When the AlBa–a-Al2O3 interface is calculated with r²SCAN (remark: a learned potential made the glass), the Φm,vac (separated metal slab) is 2.279 eV and the W_sep (unrelaxed) is 1.754 J/m2.

When the crystalline Re–a-HfO2 interface, interfacial oxygen 2 nm⁻² is calculated with r²SCAN (remark: a learned potential made the glass), the Φm,vac (separated metal slab) is 5.151 eV and the W_sep (unrelaxed) is 1.901 J/m2.

We ran r²SCAN on crystalline NbTiN2 on amorphous HfSiO4 with 4.5 O/nm² between them (remark: a learned potential made the glass) and found that its Φm,vac (separated metal slab) is 5.547 eV.

We ran r²SCAN on the Rh3Nb–a-Al2O3 interface (remark: a learned potential made the glass) and found that its Φm,vac (separated metal slab) is 4.360 eV and its W_sep (unrelaxed) is 1.794 J/m2.

We ran r²SCAN on the crystalline TiC–a-Al2O3 interface (remark: a learned potential made the glass) and found that its Φm,vac (separated metal slab) is 4.470 eV and its W_sep (unrelaxed) is 1.114 J/m2.

When the crystalline ZrAlN2–a-ZrO2 interface, interfacial oxygen 7 nm⁻² is calculated with r²SCAN (remark: a learned potential made the glass), the Φm,vac (separated metal slab) is 5.803 eV.

We ran r²SCAN on crystalline MoTiC2 on amorphous ZrO2 with 4.5 O/nm² between them (remark: a learned potential made the glass) and found that its Φm,vac (separated metal slab) is 5.232 eV.

When the crystalline ZrC–a-Al2O3 interface is calculated with r²SCAN (remark: a learned potential made the glass), the Φm,vac (separated metal slab) is 3.860 eV and the W_sep (unrelaxed) is 1.629 J/m2.

When the TlZr–a-HfO2 interface is calculated with r²SCAN (remark: a learned potential made the glass), the Φm,vac (separated metal slab) is 3.537 eV and the W_sep (unrelaxed) is 1.548 J/m2.

We ran r²SCAN on the largely disordered Pb3Ru–a-HfSiO4 interface, interfacial oxygen 2 nm⁻² (remark: a learned potential made the glass) and found that its Φm,vac (separated metal slab) is 4.024 eV and its W_sep (unrelaxed) is 0.723 J/m2.

When the AuSb–a-ZrO2 interface is calculated with r²SCAN (remark: a learned potential made the glass), the Φm,vac (separated metal slab) is 4.602 eV and the W_sep (unrelaxed) is 0.299 J/m2.

We ran r²SCAN on the Pd3Hf–a-HfO2 interface (remark: a learned potential made the glass) and found that its Φm,vac (separated metal slab) is 4.197 eV and its W_sep (unrelaxed) is 1.955 J/m2.

We ran r²SCAN on largely disordered HfV on amorphous HfO2 with 4.5 O/nm² between them (remark: a learned potential made the glass) and found that its Φm,vac (separated metal slab) is 3.798 eV.

When the crystalline W3HfN4–a-ZrO2 interface, interfacial oxygen 7 nm⁻² is calculated with r²SCAN (remark: a learned potential made the glass), the Φm,vac (separated metal slab) is 5.914 eV.

We ran r²SCAN on the largely disordered AlPb–a-HfSiO4 interface (remark: a learned potential made the glass) and found that its Φm,vac (separated metal slab) is 3.943 eV and its W_sep (unrelaxed) is 0.785 J/m2.

We ran r²SCAN on the crystalline Ru–a-HfO2 interface, interfacial oxygen 7 nm⁻² (remark: a learned potential made the glass) and found that its Φm,vac (separated metal slab) is 6.117 eV and its W_sep (unrelaxed) is 1.600 J/m2.

We ran r²SCAN on the largely disordered Ca3Ni–a-HfO2 interface, interfacial oxygen 4.5 nm⁻² (remark: a learned potential made the glass) and found that its Φm,vac (separated metal slab) is 2.950 eV.

When the CaCo–a-HfO2 interface is calculated with r²SCAN (remark: a learned potential made the glass), the Φm,vac (separated metal slab) is 2.791 eV and the W_sep (unrelaxed) is 2.396 J/m2.

When crystalline IrRu on amorphous HfO2 with 7 O/nm² between them is calculated with r²SCAN (remark: a learned potential made the glass), the Φm,vac (separated metal slab) is 6.306 eV and the W_sep (unrelaxed) is 1.608 J/m2.

When the AgCu–a-HfO2 interface is calculated with r²SCAN (remark: a learned potential made the glass), the Φm,vac (separated metal slab) is 4.101 eV and the W_sep (unrelaxed) is 0.766 J/m2.

We ran r²SCAN on the crystalline Rh3Mo–a-Al2O3 interface (remark: a learned potential made the glass) and found that its Φm,vac (separated metal slab) is 4.809 eV and its W_sep (unrelaxed) is 1.912 J/m2.

When the crystalline HfAlC2–a-HfO2 interface, interfacial oxygen 2 nm⁻² is calculated with r²SCAN (remark: a learned potential made the glass), the Φm,vac (separated metal slab) is 4.668 eV and the W_sep (unrelaxed) is 3.845 J/m2.

We ran r²SCAN on the largely disordered NiY–a-Al2O3 interface, interfacial oxygen 2 nm⁻² (remark: a learned potential made the glass) and found that its Φm,vac (separated metal slab) is 2.904 eV and its W_sep (unrelaxed) is 3.721 J/m2.

We ran r²SCAN on the HfW–a-ZrO2 interface (remark: a learned potential made the glass) and found that its Φm,vac (separated metal slab) is 3.555 eV and its W_sep (unrelaxed) is 4.083 J/m2.

When largely disordered ScTa on amorphous HfO2 is calculated with r²SCAN (remark: a learned potential made the glass), the Φm,vac (separated metal slab) is 3.435 eV and the W_sep (unrelaxed) is 4.105 J/m2.

When the largely disordered AlCa–a-Al2O3 interface, interfacial oxygen 4.5 nm⁻² is calculated with r²SCAN (remark: a learned potential made the glass), the Φm,vac (separated metal slab) is 2.885 eV.

When the crystalline Nb3HfN4–a-Al2O3 interface, interfacial oxygen 4.5 nm⁻² is calculated with r²SCAN (remark: a learned potential made the glass), the Φm,vac (separated metal slab) is 5.787 eV.

We ran r²SCAN on the crystalline AgTa–a-ZrO2 interface, interfacial oxygen 7 nm⁻² (remark: a learned potential made the glass) and found that its Φm,vac (separated metal slab) is 4.704 eV and its W_sep (unrelaxed) is 2.323 J/m2.

When the crystalline ZrN–a-Al2O3 interface, interfacial oxygen 2 nm⁻² is calculated with r²SCAN (remark: a learned potential made the glass), the Φm,vac (separated metal slab) is 4.605 eV and the W_sep (unrelaxed) is 3.510 J/m2.

When largely disordered LuV on amorphous ZrO2 with 4.5 O/nm² between them is calculated with r²SCAN (remark: a learned potential made the glass), the Φm,vac (separated metal slab) is 3.207 eV.

When the crystalline Hf–a-ZrO2 interface, interfacial oxygen 2 nm⁻² is calculated with r²SCAN (remark: a learned potential made the glass), the Φm,vac (separated metal slab) is 4.171 eV and the W_sep (unrelaxed) is 4.476 J/m2.

When crystalline Mo3Ta on amorphous ZrO2 is calculated with r²SCAN (remark: a learned potential made the glass), the Φm,vac (separated metal slab) is 3.806 eV and the W_sep (unrelaxed) is 3.232 J/m2.